First-principles data

DFT (PBEsol) predicts that Be2 P2 Sr1 [No. 164] has a computed smallest direct gap of 1.023 eV.
Experimentally, unstrained CdS (greenockite, P63mc) has a band gap of 2.4 eV. HISS+SOC gives wurtzite CdS (-2.25% strain applied along the [1-100] axis) a computed smallest direct gap of 2.629 eV, a strain energy Es of 2.217 meV per atom and a σ (uniaxial, tension positive) of -1.215 GPa.